* β-silicon nitride, B on the Si site (B_Si), net spin 1 μB at charge 0 and 0 μB at charge -1: DD-r²SCAN (remark: such values missed their lab check) E(q = 0, R_eq of q = -1) − E(q = 0, R_eq of q = 0) 0.90 eV, S (q = 0, from the q = -1 geometry) 13, effective phonon energy ħΩ in charge state 0, along the 0/-1 configuration coordinate 58 meV, E(q = -1, R_eq of q = 0) − E(q = -1, R_eq of q = -1) 1.12 eV, S (q = -1, from the q = 0 geometry) 14, effective phonon energy ħΩ in charge state -1, along the 0/-1 configuration coordinate 72 meV
* ligand dissociation (Al(CH3CH(CH2)CH3)3I* → Al(CH3CH(CH2)CH3)2I* + CH3CH(CH2)CH3*) on the Al termination of Al3Ta(110): harmonic transition-state theory on r²SCAN+rVV10//rev-vdW-DF2 (remark: the same calculation in rev-vdW-DF2 missed its lab check on barriers; only an estimate, as no saddle converged) log₁₀ of the forward rate constant k_f (s⁻¹) at 200 °C 5.3, log₁₀ of the forward rate constant k_f (s⁻¹) at 300 °C 6.4, log₁₀ of the forward rate constant k_f (s⁻¹) at 400 °C 7.2, base-10 logarithm of the per-site reverse rate constant in s⁻¹ at 300 °C and unit coverages 2.4